Calculated properties

[HSE06] GeSeS (Pmmn): calculated E_g = 1.04 eV